First-principles data

BaAl2HfO6 in R32, on the lattice of BaAl2TiO6 by LDA+U => calculated direct band gap 3.119 eV
As1 Ge2 Sb1 Te5 in P3m1, -1.5% (0001) biaxial strain by LDA+SOC (remark: doubtful: the gap is so narrow that the bands may be crossed or inverted) => calculated direct band gap 0.024 eV
Cu1 P2 Sb1 Se6 in P-31c, +1.6% (11-20) biaxial strain by PBE+D3(BJ) => calculated direct band gap 0.536 eV
Al2 Ga1 In1 O6 in R3, under uniaxial strain of +3% in the [11-20] direction by LDA => calculated direct band gap 2.856 eV
Ge1 O8 Sn3 in Cmmm, under uniaxial strain of -2% in the [001] direction by HSE06@PBE => calculated direct band gap 2.493 eV
wurtzite gallium mononitride in P63mc, -3% (11-20) biaxial strain by HSE06@PBE => calculated direct band gap 3.187 eV [expt.: unstrained GaN (P63mc): band gap = 3.39 eV (300 K)]
Al6 As2 P1 Sb3 in P3m1, +0.75% (0001) biaxial strain by LDA => calculated direct band gap 0.487 eV
Cs1 O6 Ti2 Y1 in P4/mmm by r2SCAN => calculated direct band gap 2.146 eV
Al1 In5 N6 in P31m by r2SCAN => calculated direct band gap 0.516 eV
Al5 As3 Ga1 P3 in P3m1, +2% (0001) biaxial strain, out-of-plane dimension fixed by r2SCAN+rVV10 => calculated direct band gap 1.694 eV
Ge2 Sc2 Te5 in P-3m1 by rev-vdW-DF2 => calculated direct band gap 0.775 eV
Al3 As5 Ga3 Sb1 in Cm, +2% (001) biaxial strain by r2SCAN => calculated direct band gap 0.791 eV